Simulation summary

Within LDA+SOC, TaRhPtZn (I$\bar{4}$m2) is found to have an average DOS within approximately ±0.2 eV of the Fermi level of 0.374 states/eV per atom and a Fermi-surface average of v$_F$ of 3.027 10⁵ m/s.